Calculated properties

crystal  symmetry  system  method  result
(100) Ta$_{2}$WTiC$_{4}$ surface  I$\bar{4}$m2  4.4 Å film  PET-MAD-S 1.6 (machine-learned potential)  surface energy 1.65 J/m2
SrMnRhGe$_{2}$  I$\bar{4}$m2  -  SevenNet-l3i5 (machine-learned potential)  volume 19.7 Å³/atom